DFT results

(2×1)-reconstructed Si(100) carrying one Br on every dimer atom, etch step (*Si)2(*SiBr)SiBr + H(g) → Si-H-Si, with the radical bridging the two atoms whose bond has parted (H• breaking the Si-Si dimer bond), 1.18 nm² surface cell by RPBE//r2SCAN+rVV10 (remark: not checked against measurements) -> E_ads of the reactant prior to reaction (more negative = stronger binding) 0.09 eV
SiO2(101) (α-cristobalite) with a surface hydroxyl density of 4.9 nm⁻² in the form of single silanols, etch step (*O)3Si(OH) + HCl(g) → (*O)2SiCl(OH) + *OH (HCl breaking the Si-O back bond), 1.63 nm² surface cell by HSE06-D3(BJ)//r2SCAN+rVV10 (remark: not checked against measurements) -> E_ads of the reactant prior to reaction (more negative = stronger binding) -0.44 eV, energy of the product relative to the separated reactants 0.82 eV, lowest reaction energy found among the sites, separated reactants to product 0.03 eV